Calculated properties

Crystal & Space group & System & Theory & Remark & Result & experimental value \\
\hline
Cs4Si2AsP3 & Cm & - & MACE-MPA-0 (machine-learned potential) & - & ω_max(Γ) of the simulation cell 428.3 cm-1; Cs2SiP2–Cs2SiAs2 mixing energy (Ibam endmembers as reference) 2.775 meV atom⁻¹ & - \\
PtNiAl2 & Pmn21 & (100) surface, 8.3 Å thick film & SCAN & doubtful: it includes the strain energy of another functional's geometry & E_surf 1.97 J m-2 & - \\
ScGaO3 & R3c & (11-20) surface, 10.3 Å film & r2SCAN meta-GGA & - & electron affinity 3.44 eV & - \\
GeSiO4 & P-421m & (100) surface, 4.4 Å thick film & DFT (PBEsol) & - & electron affinity 4.16 eV & - \\
Ga2NP & P3m1 & - & DFT (PBE) & - & average volume per atom 16.1 Å3/atom & - \\
HfMoN2 & P-6m2 & Zr substituting for Hf, 11.1% Zr & DFT (PBEsol) & - & density of states N(E) averaged over approximately EF ± 0.4 eV 0.295 states/eV per atom & - \\
ZrTi3Si8 & Amm2 & Ge-on-Si substitution (next to 2 Si and 4 Ti), x_Ge = 12.5% & r2SCAN meta-GGA & - & a-axis lattice constant 7.200 Å; b-axis lattice constant 3.585 Å; cell parameter along the c axis 14.04 Å; mean distance between the dopant and its 6 nearest neighbours 2.549 Å; change in cell volume per atom 1.695 % & - \\
In3Al2P2As3 & R3m & - & DFT (PBEsol) & - & B0 66 GPa & - \\
Au & Fm-3m & - & PW91 & - & density of states N(E) averaged over approximately EF ± 0.4 eV 0.305 states/eV per atom; c11 159.2 GPa; c12 136.9 GPa & C11 = 192.3 GPa (fcc, 298 K), C12 = 162 GPa (cubic, 298 K) \\
4H-zinc sulphide & P63mc & neutral vacant Zn site (site 2 of 2), 32 atoms per supercell & DFT (PBEsol) & - & mean radial displacement of the defect's first coordination shell (positive outward) -0.065 Å; maximum displacement of a host atom from its unrelaxed position 0.114 Å & - \\
In2NAs & P3m1 & - & PBEsol+D3(BJ) & - & density of states N(E) averaged over approximately EF ± 0.4 eV 0.148 states/eV per atom & - \\
half-Heusler hafnium nickel tin & F-43m & - & r2SCAN meta-GGA & - & a-axis lattice constant 6.069 Å & a = 6.08 Å (half-Heusler, MgAgAs type) \\